Computed values

1. trigonal zinc silicon nitride (ZnSiN$_{2}$) (P3m1): GGA-PBE unit-cell edge length a 3.076 Å, unit cell dimension c 5.266 Å, density 4.675 g/cm3, mean nearest-neighbour distance 1.795 Å, shortest Si–neighbor distance in the first coordination shell 1.664 Å, largest Si–ligand distance in the first coordination shell 1.664 Å
2. monoclinic HfTi$_{2}$N$_{3}$ (C2/m), -1.5% equibiaxial strain in (001): GGA-PBEsol density of states N(E) averaged over approximately E$_{F}$ ± 0.4 eV 0.369 states/eV per atom, energy relative to the unstrained structure 8.425 meV/atom, avg. in-plane stress (+ = tension) -8.893 GPa
3. tetragonal ordered Hf$_{0.5}$Ti$_{0.5}$Te$_{2}$ (P$\bar{4}$m2): MACE-MPA-0 (machine-learned potential) mean atomic volume 29.0 Å³/atom
4. Sn2SbVO6 (Pmm2), on the lattice of Pb2SbVO6: revPBE density of states N(E) averaged over approximately E$_{F}$ ± 0.2 eV 0.188 states/eV per atom, spin polarization near E$_{F}$ 68.29 %, largest single-site spin moment (m$_{max}$) 1.103 Bohr magnetons
5. monoclinic ordered Sc$_{0.25}$Ga$_{0.25}$Al$_{0.5}$N (Cm), -1.5% axial strain in the [010] direction: r²SCAN hole effective mass (harmonic mean over directions) 1.265 m_0, energy relative to the unstrained structure 2.275 meV/atom, longitudinal stress in uniaxial tension (+) or compression (−) -4.174 GPa
6. tetragonal ordered Sr$_{0.5}$Ba$_{0.5}$HfO$_{3}$ (P4/mmm): WC mean atomic volume 14.1 Å³/atom
7. HfZrNi6B (P4mm): SevenNet-0 (machine-learned potential) lowest q = 0 optical phonon frequency ν$_{opt}$ (minus sign if imaginary) 74.99 1/cm
8. zinc-blende NbN (F-43m): GGA-PBE (remark: doubtful: it includes the strain energy of another functional's geometry) ΔH$_{f}$ -0.73 eV/atom; vs measured: NbN (phase not stated): formation enthalpy = -235.1 kJ/mol (298 K)